| Formula | Symmetry | Method | net magnetization [μB per atom] |
|---|---|---|---|
| orthorhombic BiScTe3 | No. 62 | r²SCAN+rVV10 | 0.0 |